compound & symmetry & case & functional & remark & isotropic ²⁷Al hyperfine coupling a [MHz] & axial ²⁷Al hyperfine coupling b (A∥ = a + 2b) [MHz] \\
\hline
alpha-Al2O3 & R-3c & F on O's site next to Y on Al's site, charge 0, spin 1/2, about C1 symmetry, nucleus: Al with 6 O at 1.77 to 2.00 Å, 3.6 Å from the atom with the most spin & hybrid DFT (HSE06) & this charge is never the stable one; the isotropic part lacks core polarization & 30.3 & 1.41 \\
aluminum nitride (AlN) & - & Al-site Sr, charge 0, spin 1/2, about Cs symmetry, nucleus: Al with 4 N at 1.87 to 1.90 Å, 3.2 Å from the atom with the most spin, mean of 2 alike & DD-PBE0 on HSE06 geometries & the isotropic part lacks core polarization & 1.10 & 0.52 \\